First-principles data

According to DFT-r2SCAN, In2Si2O7 (C2/m) (at 300 K) has a phonon frequency below which 50% of the heat is carried of 73 cm^-1 and a phonon frequency below which 90% of the heat is carried of 192 cm^-1.
At the DFT-r2SCAN level, BiGaTeO6 (P312) (at 300 K) shows a median heat-carrier MFP of 23 nm, a median group velocity of heat-carrying phonons of 2.4 km s⁻¹ and a κ-weighted median phonon relaxation time of 11 ps.
According to r²SCAN+rVV10, Mn2TiTe6 (C2/m) has a Mn RMS displacement per axis at 298 K of 0.120 Å, a Ti RMS displacement per axis at 298 K of 0.149 Å and a Te RMS displacement per axis at 298 K of 0.124 Å.
According to DFT-r2SCAN, Sm3Ga5O12 (Ia-3d) (remark: without LO-TO splitting) has a highest-frequency Γ mode without LO–TO splitting of 729 cm^-1.
At the DFT-r2SCAN level, Dy2OS2 (P21/c) shows a Dy RMS displacement per axis at 298 K of 0.075 Å, an O RMS displacement per axis at 298 K of 0.077 Å and a S RMS displacement per axis at 298 K of 0.084 Å.
According to DFT-r2SCAN, Ga2Te3 (Imm2) (remark: signs depend on the cell's orientation) has a frequency-doubling coefficient d31 of -235 pm/V, a frequency-doubling coefficient d33 of -97.0 pm/V and a frequency-doubling coefficient d32 of 93.3 pm/V.
At the HSE06 with spin–orbit coupling level, holes in Hf3TiO8 (I-42m) shows a Seebeck coefficient at 600 K and a carrier concentration of 1e+18 cm⁻³ of 789 μV/K, a Seebeck coefficient at 600 K and a carrier concentration of 1e+19 cm⁻³ of 591 μV/K, a Seebeck coefficient at 600 K and a carrier concentration of 1e+20 cm⁻³ of 395 μV/K and a Seebeck coefficient at 600 K and a carrier concentration of 1e+21 cm⁻³ of 215 μV/K.
At the r²SCAN with spin–orbit coupling level, BiInSe2 (C2/m) (remark: The undoped crystal's own electrons and holes change the coefficient by 10 μV/K or more up to 10²⁰ per cm³ at 300 K, up to 10²⁰ at 600 K and up to 10²⁰ at 900 K, and the second set's often at heavier doping and lower temperature too. Those values hang on the overlap, and on giving electrons and holes the same relaxation time. r2SCAN can close a real gap. HSE06 gives these bands no gap) shows a σ3/τ (undoped, 300 K) of 5.9 ×10¹⁸ per Ω m s, a σ3/τ (undoped, 600 K) of 6.1 ×10¹⁸ per Ω m s and a σ3/τ (undoped, 900 K) of 6.4 ×10¹⁸ per Ω m s.